First-principles data

According to ωB97M-V//r²SCAN+rVV10, SiH3(NEt2) adsorbed on amorphous Al2O3 with 7.2 OH per nm² (molecular adsorption, coverage 0.90 nm⁻²) (remark: not checked against measurements; one small patch, and a learned potential made the glass; the surface is metastable, as it has a lower form) has an E_ad (negative values indicate attraction to the surface) of -1.34 eV.